Calculated properties

Calculations on the (010) surface plane of triclinic Cd2P2O7 (cadmium pyrophosphate) (P-1, No. 2) (half a plane of O termination above O, from the bulk band edges) with hybrid DFT (HSE06) yield an E_vac − E_VBM of 8.80 eV. With DFT (r2SCAN), we obtain for the (10-2) monoclinic OS2Sm2 surface (P21/c, No. 14) (S termination above Sm, from the bulk band edges) (remark: 4f levels left out) an E_vac − E_VBM of 5.69 eV. With hybrid DFT (HSE06), we obtain for the (100) orthorhombic FeKNa2O3 surface (Pnma, No. 62) (half a plane of Na4O2 termination above KFeO, from the bulk band edges) an E_vac − E_VBM of 4.10 eV. Calculations on the (10-11) nine-layer rhombohedral barium ruthenate surface (half a plane of BaO termination above Ba, from the bulk band edges) with DFT (r2SCAN) yield an E_vac − E_VBM of 2.92 eV. Calculations on the (010) surface plane of monoclinic CaWO4 (calcium tungstate) (P2/c, No. 13) (2 O termination above Ca, from the bulk band edges) with DFT (r2SCAN) yield an E_vac − E_VBM of 7.49 eV. Calculations on the (001) surface of Sr3SnS4 (I4/mmm) (ending in SrSnS2 over Sr2S2, from the bulk band edges) with r2SCAN+rVV10 yield an E_vac − E_VBM of 4.03 eV. With hybrid DFT (HSE06), we obtain for the (001) monoclinic InMoO4 surface (P21/c, No. 14) (O termination above O and Mo, from the bulk band edges) an E_vac − E_VBM of 6.52 eV. Calculations on the (10-11) rhombohedral GaInO3 surface (R-3, No. 148) (O termination above Ga, from the bulk band edges) with DFT (r2SCAN) yield an E_vac − E_VBM of 8.19 eV. With DFT (r2SCAN), we obtain for the (010) surface of Sr3BiAlO6 (P21/c) (ending in O over SrBi, from the bulk band edges) an E_vac − E_VBM of 3.09 eV. Calculations on the (001) defect chalcopyrite zinc indium telluride surface (half a plane of In termination above 2 Te, from the bulk band edges) with r2SCAN+rVV10 yield an E_vac − E_VBM of 5.08 eV. With DFT (r2SCAN), we obtain for the (11-26) surface of LiTaF6 (R-3) (ending in half a plane of F over F, half a plane of F and LiTa, from the bulk band edges) an E_vac − E_VBM of 10.96 eV. With hybrid DFT (HSE06), we obtain for the (100) surface of MgP2 (P43212) (ending in P over P and Mg, from the bulk band edges) an E_vac − E_VBM of 5.41 eV. Calculations on the (001) surface of BaCu3O4 (Cmmm) (ending in half a plane of Ba over Cu3O4, from the bulk band edges) with DFT (r2SCAN) yield an E_vac − E_VBM of 2.05 eV. Calculations on the (10-10) trigonal F6Na2Th surface (P321, No. 150) (F termination above Na, from the bulk band edges) with hybrid DFT (HSE06) yield an E_vac − E_VBM of 9.39 eV. Calculations on the (10-1) monoclinic Bi3SbTe6 surface (P21/m, No. 11) (Te termination above Bi, from the bulk band edges) with hybrid DFT (HSE06) yield an E_vac − E_VBM of 5.36 eV. Calculations on the (11-1) monoclinic AlCuSTe surface (Cc, No. 9) (Te termination above Al, Te and Al, from the bulk band edges) with hybrid DFT (HSE06) yield an E_vac − E_VBM of 5.81 eV.